{"formula": "Hf3Sn7O20", "sg": "Cmmm", "xc": "r2SCAN", "density [g/cm³]": 7.62, "formation energy with respect to competing phases [meV atom⁻¹]": 25, "crystal binding energy relative to isolated atoms [eV/atom]": 5.71}
{"formula": "Co3V8O24", "sg": "P-1", "xc": "r²SCAN+U", "volume per atom [Å3/atom]": 11.4}
{"formula": "Pb15Zr16TeO48", "sg": "Cm", "case": "(010) surface", "xc": "r2SCAN", "remark": "perhaps lowered by a distortion", "surface formation energy [J/m²]": 0.80}
{"formula": "lithium sulfate", "sg": "Fd-3m", "xc": "r2SCAN", "theoretical energy band gap [eV]": 6.42}